DFT results

nickel boride (Ni2B) (space group I4/mcm), Ta(Ni) defect, 1-in-16 replacement | GGA-PBEsol | energy of substitution 0.26 eV
intermetallic Sr5MgZn2 (space group Fmmm), Ba(Sr) defect (9-fold site), 1-in-20 replacement | r²SCAN | energy of substitution 0.10 eV
Ga4As3Bi (space group C2), S(As) defect (site 1 of 2), 1-in-18 replacement | r2SCAN+SOC (remark: doubtful: it includes the strain energy of another functional's geometry) | energy of substitution 0.31 eV
Sr3Ga2As4 (space group C2/m), Zn substituting for Ga, 1 in 6 | SG4 | energy of substitution 0.19 eV
La8SbP3Te4 (space group R-3m), Se(P) defect, 1-in-6 replacement | GGA-PBEsol | energy of substitution -0.78 eV
tetragonal MoGe2, As(Ge) defect, 1-in-18 replacement | r2SCAN+SOC (remark: doubtful: it includes the strain energy of another functional's geometry) | energy of substitution 0.17 eV
intermetallic IrNi7 (space group Fm-3m), In(Ir) defect, 1-in-4 replacement | GGA-PBEsol | energy of substitution -0.08 eV
Mo3Ir (space group Pm-3n), In substituting for Ir, 1 in 8 | r²SCAN | energy of substitution 1.15 eV
Mg2Rh (space group I4/mcm), Cd substituting for Mg, 1 in 16 | optB88-vdW (remark: doubtful: it includes the strain energy of another functional's geometry) | energy of substitution 0.38 eV
Sr3MoO6 (space group R-3), K substituting for Sr, 1 in 12 | r2SCAN+D3(BJ)-ATM (remark: doubtful: it includes the strain energy of another functional's geometry) | energy of substitution 4.60 eV
tetragonal YNbO4, Te(Nb) defect, 1-in-10 replacement | r²SCAN | energy of substitution 7.92 eV
intermetallic Ca3Mg2Ag (space group P4/mmm), In(Mg) defect, 1-in-8 replacement | GGA-PBEsol | energy of substitution -0.90 eV